Simulation summary

Q: What does r²SCAN+U give for the (201) surface of BaGdFe$_2$O$_5$ (Pmma) (outermost layer a half layer of Ba, subsurface 2 O)?
A: The magnetization integrated within the sphere around each topmost Gd atom is 6.87 Bohr magnetons.

Task: estimate the r²SCAN result for Nb$_4$FeP (P4/mcc).
Answer: Fe–Fe nearest-neighbor distance 2.50 Å, P–P nearest-neighbor distance 2.50 Å and minimum niobium–iron bond distance d$_{min}$ 2.63 Å

Q: What does HSE06 give for the Lu–N complex (Lu$_{\mathrm{Hf}}$–N$_{\mathrm{O}}$) in monoclinic HfO$_2$ (remark: the host may rearrange around Lu_Hf–N_O(+2); another spin is within 0.1 eV)?
A: The net spin magnetic moment m$_s$ at defect charge +2 is 0 Bohr magnetons.

Task: estimate the r²SCAN result for the (10-1) surface of CeErS$_3$ (P2$_1$/m) (outermost layer S (out of CeS), subsurface S, Er, Ce (out of CeS) and ErS$_2$) (remark: 4f moments left out).
Answer: magnetization integrated within the sphere around each topmost Ce atom 0.84 Bohr magnetons

Q: What does HSE06 give for the (001) surface of Y$_2$MgVO$_6$ (P2$_1$/c) (outermost layer 1.5 O (out of 2 O), subsurface MgV, from the bulk band edges)?
A: The conduction band minimum below the vacuum level is 2.8 eV.

Task: estimate the r²SCAN+rVV10 result for the (110) surface of ordered Cd$_{0.5}$Zn$_{0.5}$SnAs$_2$ (I-4) (outermost layer As, subsurface CdSn, from the bulk band edges).
Answer: conduction band minimum below the vacuum level 4.9 eV

Task: estimate the r²SCAN+rVV10 with HSE06 band edges result for a missing Se atom in SrLaAsSe (R3m) (remark: further charges may be stable).
Answer: zero-phonon line for hole capture in charge state +1 0.68 eV, d$_{FC}$ (hole capture, initial charge state +1) 0.38 eV, mean phonon energy of the q → q + 1 hole-capture transition with q = +1 16 meV, S (Huang–Rhys, lower bound) for h⁺ capture at q = +1 23.5 and classical hole capture barrier (q = +1) 0.06 eV

Q: What does r²SCAN with HSE06 band edges give for interstitial Sc in Sc$_2$SeS$_2$ (Immm) (remark: further charges may be stable)?
A: The full width at half maximum of the emission band at 300 K for hole capture at charge +2 is 0.31 eV.